DFT results

## Lu6FeSb2 in P-62m
r²SCAN results
Drude plasma frequency: 2.00 eV
r.m.s. Fermi speed: 2.62 ×10⁵ m/s
resistivity–mean free path product (ρλ): 34.5 ×10⁻¹⁶ Ω m²
lowest Drude plasma frequency: 1.92 eV
plasma frequency along the direction where it is highest: 2.16 eV
resistivity–mean free path product along the best axis: 29.3 ×10⁻¹⁶ Ω m²

## Bi3Ni2 in R-3c
r²SCAN results
shear modulus: 34.8 GPa
elastic modulus (E): 91.6 GPa
ν: 0.32
D_calc: 11.2 g/cm³
incompressibility K: 83.1 GPa
elastic anisotropy (universal index): 0.14